DFT results

compound & space group & functional & E_form [eV per atom] \\
\hline
rhombohedral Nd2(O2)3 & R-3c, No. 167 & DFT (r2SCAN) & -2.2 \\